DFT results

[r2SCAN] Cu2GeSe3 (Cmc21), (100) surface, 5.8 Å film: ionization potential = 5.17 eV
[SevenNet-l3i5 (machine-learned potential)] ScInCrF6 (C2), (100) surface, 5.8 Å film: surface energy = 0.16 J/m²
[r²SCAN+SOC] NbPtPd4(100) surface (#65), film 7.8 angstroms in thickness: density of states within about 0.2 eV of the Fermi level = 0.631 states/eV per atom
[PBEsol] Ti8C3N4 (#12), point defect B_C (site 2 of 2), substitution level 1/6: substitution energy = 0.94 eV
[PBEsol] Hg5Se2Te3 (#119): shear modulus (Hill average) = 13.39 GPa, Young's modulus (Hill average) = 36.58 GPa, elastic constant C11 = 69.76 GPa, elastic constant C12 = 27.57 GPa, elastic constant C13 = 40.31 GPa, elastic constant C33 = 54.23 GPa
[HSE06+D3(BJ)] HfZrTiTe6 (#8), sheet, 1-layer-thick film: theoretical band gap = 0.00 eV
[optB88-vdW] Sr3SeTe2(001) surface (#71), film 13.8 angstroms in thickness: theoretical smallest direct gap = 1.832 eV
[PBEsol] Ca3N2 (P-3m1), (10-11) surface, 8.9 Å film: ionization potential = 2.47 eV
[rMS-RPBEl] Fe2PdNi (I4/mmm), (100) surface, 9.0 Å film: theoretical band gap = 0.00 eV
[r2SCAN] Cs3RbAg2Bi2 (#6), neutral point defect Ar_i, 32 atoms/cell: largest shift of a host atom = 1.208 Å
[WC] Lu2Ni2In, (100) film, with a thickness of about 7 Å: work function = 3.35 eV
[HSE06] Cr3W4CN6 (#156), vanadium incorporated on the tungsten sublattice (site 3 of 4), V doping level: 8.33% (remark: doubtful: the cells may be in different spin or electronic states, so their differences needn't come from the stated change): net spin moment of the cell = 20.09 μB